## RbGdO₂ in #227
PBE results
E_f: -2.54 eV/atom

## fergusonite lutetium orthotantalate in #15
r²SCANh results
computed band gap: 5.53 eV

## Li₂SO₄·H₂O in #4
HSE06 results
computed smallest valence-to-conduction band separation at the same k-point: 7.70 eV

## Sr₂ScIrO₆ in #14
r2SCAN results
E_f: -2.65 eV/atom

## CaBeO₂ in #122
r2SCAN results
calculated density: 3.33 g/cm^3
formation energy ΔE_cp relative to the most competing phases: 186 meV/atom
atomization energy per atom: 5.80 eV/atom

## V₃GaB₄ in #187
PBE results
net magnetic moment μ: 0.00 μB/atom

## LiLaAu₄O₈ in #25
r2SCAN results
net magnetic moment μ: 0.00 μB/atom

## KCuMnS₃ in #63
r2SCAN results
cell volume per atom: 20.0 A^3/atom